According to RPBE//r²SCAN+rVV10, a neutral S atom on C's site in 2 × 1 H-covered (001) surface of cubic 3C-SiC (A = 1.52 nm² per surface cell) (remark: r2SCAN+rVV10 missed its lab check) has a segregation energy from the eighth atomic layer to the second atomic layer (negative if favourable) of 0.02 eV, a segregation energy from the eighth atomic layer to the fourth atomic layer (between the dimer rows) (negative if favourable) of 0.17 eV, a segregation energy from the eighth atomic layer to the fourth atomic layer (under a dimer row) (negative if favourable) of 0.65 eV and a segregation energy from the eighth atomic layer to the sixth atomic layer (negative if favourable) of 0.21 eV.